DFT results

PtFe<sub>3</sub> in Fm-3m
functional: DFT (r2SCAN)
energy of formation: -0.2 eV/atom

NpRhKS<sub>3</sub> in Cmcm
functional: DFT (r2SCAN)
energy above hull: 122 meV/atom
cohesive energy: 4.64 eV/atom
density: 5.53 g/cm³
formation energy with spin-orbit coupling: -1.382 eV/atom

Fe<sub>3</sub>MnW<sub>2</sub> in P6<sub>3</sub>/mmc
functional: DFT (r2SCAN)
resistivity times mean free path along worst axis: 14.2 ×10⁻¹⁶ Ω m²
spin polarisation of current: 0.0 %

SnAg<sub>2</sub>Mg<sub>2</sub> in P4/mbm
functional: DFT (r2SCAN)
width of hyperbolic range: 0.00 eV
mean interband ε2 from 800 to 2500 nm: 63

Na<sub>3</sub>N (trisodium nitride) in Pnma
functional: DFT (r2SCAN)
mean Bader charge (Na): 0.72 e
mean Bader charge (N): -2.17 e

GaIr<sub>5</sub>Mn<sub>2</sub>B<sub>2</sub> in P4/mbm
functional: DFT (r2SCAN)
electrons per atom (filled shells, Ga 4p): 2.4
band centre from the Fermi level (filled shells, Ga 4p): -4.56 eV
electrons per atom (filled shells, B 2p): 2.6
band centre from the Fermi level (filled shells, B 2p): -5.52 eV

Co<sub>2</sub>Fe in I4/mmm
functional: DFT (r2SCAN)
reflectance (450 nm): 59 %
reflectance (550 nm): 64 %
reflectance (633 nm): 62 %
reflectance (650 nm): 63 %

Ti2MnRu in Fm-3m
functional: DFT (r2SCAN)
interband ε2 (0.5 eV): 41
interband ε2 (0.75 eV): 41
interband ε2 (1 eV): 24
interband ε2 (1.25 eV): 31
interband ε2 (1.5 eV): 31
interband ε2 (2 eV): 22